DFT results

PET-OMat-S (machine-learned potential) gives Ba3Zr2O7 (space group I4/mmm) a volume of 16.5 Å³/atom.